Computed values

With HSE06, we obtain for V_Si near the interface of HfO2 over SiO2 on Si(001) (in Si, 1.7 Å from interface 1 (upper Si(001) face in contact with SiO2), site coordinated by 4 Si) (remark: one site in one model; a nearby site is lower; a lower state of another sort isn't counted; the defect moves or rebonds away from this site; includes a wider rearrangement of the stack; this method missed its lab check; includes rebonding) a charge transition level above the Si VBM for +1 → 0, at the fixed geometry of the initial charge state of 0.94 eV, a Franck-Condon shift in the final state of the +1 → 0 charge transition of 0.55 eV and a mass-weighted distortion ΔQ (+1/0) of 18.4 amu^½ Å.
Calculations on interstitial H near the interface of ZrO2/SiO2 on Si(001) (within amorphous SiO2, 0.3 Å from interface 4 (Si (001), lower face, against SiO2), bonding to 1 O for Q = +1 and to 1 Si for Q = -1) with HSE06 (remark: one site in one model; one charge is only metastable; its depth differs with its charge; this method missed its lab check; includes rebonding) yield a charge transition level above the Si VBM for 0 → -1, at the fixed geometry of the initial charge state of 0.76 eV, a Franck-Condon shift in the final state of the 0 → -1 charge transition of 1.04 eV and a mass-weighted distortion ΔQ (0/-1) of 11.9 amu^½ Å.